r²SCAN on HSE06 geometries run on w-AlN, Zr_Al-V_Al complex, charge +1, spin 3/2, about Cs symmetry, nucleus: Al with 4 N at 1.85 to 1.89 Å, 3.83 Å from the atom with the most spin, mean of 2 alike (remark: the ground state is unsure) finished: e²qQ/h of ²⁷Al = -5.76 MHz, atomic spin population (Voronoi partitioning) = -0.002 electrons
HSE06 run on corundum (Al₂O₃), Ge_Al-Oᵢ complex, charge 0, spin 1/2, about C1 symmetry, nucleus: Al with 6 O at 1.82 to 2.13 Å, 1.85 Å from the atom with the most spin (remark: this charge is never the stable one) finished: e²qQ/h of ²⁷Al = -9.03 MHz, ηQ = 0.88, atomic spin population (Voronoi partitioning) = -0.005 electrons, PAW-sphere s spin population of the atom = -0.002 electrons, p-orbital spin population in the atom's PAW sphere = -0.003 electrons, d-orbital spin population in the atom's PAW sphere = -0.001 electrons